DFT results

When a two-dimensional (2D) nanosheet of PtS2 (P-3m1) (thickness 1 layer) is calculated with DFT (r2SCAN) (remark: doubtful), the hole mass (harmonic mean over directions) is 0.765 m_e.
When ordered Hg0.5Zn0.5S0.5Se0.5(11-20) surface (P3m1) (4.0 Å thick film) is calculated with DFT (PBEsol), the surface energy is 0.17 J/m².
When GeSi5 (Imm2) is calculated with PBE0@PBE, the calculated smallest direct gap is 2.277 eV.
When Nb4Ta2C3(110) surface (C2/m) (5.9 Å thick film) is calculated with DFT (LDA), the work function is 3.89 eV.
We ran PBE+D3(BJ) on a neutral Se-on-Sn antisite (site 3 of 4) in Sn4S5Se3 (Pm) (24-atom cell, from the pure elements) and found that its defect formation energy is 1.83 eV.
We ran DFT (r2SCAN) on a N-for-C substitution (site 1 of 6) in NbSiC2 (P3m1) (with 16.7% nitrogen) (remark: doubtful) and found that its density of states within about 0.4 eV of the Fermi level is 0.251 states/eV per atom.
When CuCa2O3(010) surface (Immm) (7.6 Å thick film) is calculated with DFT (PBEsol), the surface energy is 1.16 J/m².
We ran BLYP on the (11-20) surface of YAlN2 (R-3m) (9.6 Å film) and found that its electron affinity is 1.56 eV.
We ran DFT (PBEsol) on the (001) surface of TeO2 (P43212) (11.2 Å film) and found that its mean distance to the nearest neighbour is 1.901 Å, its distance between the film's outermost nuclei is 10.11 Å and its shortest distance between two atoms is 1.897 Å.
We ran DFT (r2SCAN) on AlScO3 (C2/m) and found that its calculated band gap is 4.75 eV.
We ran DFT (r2SCAN) on ordered In0.8Al0.1Ga0.1Sb (Cm) and found that its volume is 33.9 Å³ per atom.
When ZnHg2TeS2(100) surface (Imm2) (8.6 Å thick film) is calculated with DFT (PBE), the ionization potential is 5.56 eV.
When AlScYN3(11-20) surface (P3m1) (6.4 Å thick film) is calculated with DFT (LDA) (remark: doubtful: it includes the strain energy of another functional's geometry), the surface energy is 2.24 J/m².
When a two-dimensional (2D) nanosheet of ordered InAlSe1.5Te1.5 (Pm) (thickness 1 layer) is calculated with PBE+D3(BJ), the cleavage energy is 0.33 J/m².
We ran PET-OMAD-S (machine-learned potential) on the (11-20) surface of NbMoN2 (P-6m2) (4.4 Å film) and found that its surface energy is 2.00 J/m².
When AlGa2As2Sb(100) surface (Pmn21) (4.1 Å thick film) is calculated with HSE06@PBE, the calculated band gap is 2.18 eV.
When a neutral N monovacancy (site 3 of 3) in ordered W0.8Mo0.2N (P-6m2) (40-atom supercell, referenced to the pure elements) is calculated with TPSS (remark: doubtful: it includes the strain energy of another functional's geometry), the defect formation energy is 0.12 eV.
When L21 AlRu2Nb(110) surface (4.3 Å thick film) is calculated with SevenNet-l3i5 (machine-learned potential), the surface energy is 2.40 J/m².
When ordered RuP0.5Sb0.5(100) surface (Pmn21) (7.9 Å thick film) is calculated with DFT (PBEsol), the work function is 4.79 eV.
When a S-for-N substitution in Ge3N4 (I-43d) (site fraction 1/16) is calculated with DFT (PBEsol) (remark: doubtful), the substitution energy is 2.78 eV.
We ran DFT (PBE) on a Pb-for-In substitution in InSc2N3 (C2/m) (with 25% lead) (remark: doubtful: the moment doesn't fit the electron count, so bands are partly filled on this k-mesh) and found that its net spin moment of the cell is 0.889 μB and its largest spin moment on one atom is 0.445 μB.
When ordered Ga0.5Al0.5N(11-20) surface (P3m1) (9.4 Å thick film) is calculated with DFT (PBEsol), the electron affinity is 3.54 eV.
When ordered GaTe0.5Se0.5 (P-3m1) is calculated with PBE+D4 (remark: doubtful), the mean electron mass is 0.07 electron masses.
We ran revPBE on SnZrBa3O7 (I4mm) and found that its calculated widest gap near the Fermi level is 2.686 eV and its calculated gap between filled and empty levels is 2.686 eV.